DFT results

Sc5Al3N8 in P4mm, neutral interstitial O, periodic cell with 32 atoms by DFT (r2SCAN) => max. displacement of host atoms 0.479 Å
Ti3Se in I-4 by DFT (LDA) (remark: doubtful: it includes the strain energy of another functional's geometry) => formation enthalpy -0.73 eV atom⁻¹
Mn3Fe2Co in Cmm2 by HSE12 (remark: doubtful: the run may have ended in a false, metastable or unconverged electronic or spin state) => DOS near EF (about ±0.2 eV) 0.364 states/eV per atom, DOS spin polarization near EF -35.32 %, maximum spin magnetic moment on a single atom 3.660 μB
Cs2TlAs (010) surface in P2_1/m, film thickness 9.9 Å by PBEsol+D3(BJ) => EA 1.80 eV
MgIn2Ga (110) surface in I-4m2, film thickness 6.6 Å by DFT (r2SCAN) => WF 4.09 eV
TiTa2Ru4Al (11-20) surface in R-3m, film thickness 6.5 Å by DFT (PBEsol) => DOS near EF (about ±0.2 eV) 0.785 states/eV per atom
L12-ordered Au3Cu, Pt substitutional on Au, on 1 of 24 sublattice sites by OFR2 (remark: doubtful: it includes the strain energy of another functional's geometry) => substitution energy -0.23 eV
spinel zinc gallate in Fd-3m, Re substitutional on Ga, with 25% rhenium by PBEsol+SOC => net magnetic moment of the simulation cell (spin only) 1.995 μB, maximum spin magnetic moment on a single atom 1.664 μB, largest single-atom μ_orb (magnitude) 0.307 μB
LaYRh2Ge4 in C2/m by DFT (r2SCAN) => unit cell dimension a 16.67 Å, lattice parameter b 8.922 Å, cell length c 4.361 Å
HPbOI in C2/m, nanosheet, 3-layer by BEEF-vdW => EA 3.74 eV
Ca2LaBiO6 (11-20) surface in R-3, film thickness 9.0 Å by DFT (r2SCAN) => surface formation energy 0.98 J m⁻²
CsSnFBr2 in P21/m, (010) surface, 8.7 Å film by r2SCAN+D3(BJ)+SOC (remark: doubtful: it includes the strain energy of another functional's geometry) => surface formation energy 0.21 J m⁻²
NbIr in P4/mmm, As substituting for Ir, 1 in 16 by DFT (PBEsol) => DOS near EF (about ±0.4 eV) 0.760 states/eV per atom
Ti2Nb3Ru5 in C2/m by DFT (r2SCAN) => unit cell dimension a 13.68 Å, lattice parameter b 4.350 Å, cell length c 5.376 Å, density 9.604 g/cc, nearest-neighbor distance averaged over all atoms 2.644 Å, lattice angle β of the conventional cell 108.0 deg
Sn6GeO8 in P63mc, neutral O vacancy (site 4 of 4), 30-atom cell by DD-r2SCANH => calculated largest energy gap near the Fermi level 3.027 eV, calculated highest occupied to lowest unoccupied eigenvalue gap 3.027 eV
TiTa2NbC4 in I-4m2, (100) surface, 6.6 Å film by DFT (PBEsol) => DOS near EF (about ±0.2 eV) 0.307 states/eV per atom
Hg3Zn5S8 in Pm, neutral Hg vacancy (site 1 of 3), 32-atom cell, from the pure elements by hybrid DFT (HSE06) (remark: doubtful: it includes the strain energy of another functional's geometry) => defect formation enthalpy ΔHf 3.32 eV
Ti5Ta5Si6 in Amm2, neutral Ti-on-Ta antisite (next to 5 Si, 6 Ta and 4 Ti), 32-atom supercell, referenced to the pure elements by PET-MAD-S 1.6 (machine-learned potential) => defect formation enthalpy ΔHf -0.27 eV
Ti2TaNi2Al5 (100) surface in P4/mbm, film thickness 4.3 Å by hybrid DFT (HSE06) => calculated Eg 0.00 eV
Hf2CN4 in P-3m1, (11-20) surface, 5.3 Å film by HISS+SOC => calculated Eg^dir 3.344 eV
chalcopyrite CuTlS2 in I-42d, neutral Tl-on-S antisite, 32-atom supercell, referenced to the pure elements by PET-MAD-S 1.6+D3(BJ) (machine-learned potential) => defect formation enthalpy ΔHf 1.12 eV
PtCoO2 in R-3m, Lu substitutional on Pt, on 1 of 7 sublattice sites by hybrid DFT (HSE06) => DOS near EF (about ±0.4 eV) 0.096 states/eV per atom
Ta2Te3, S substitutional on Te (site 2 of 3) in a sheet, on 1 of 18 sublattice sites by PET-OMat-S (machine-learned potential) => substitution energy -0.89 eV
InZnVF6 in P312, (11-20) surface, 5.3 Å film by DFT (PBEsol) => nearest-neighbor distance averaged over all atoms 1.919 Å, film thickness (nucleus to nucleus) 4.793 Å, minimum interatomic distance 1.806 Å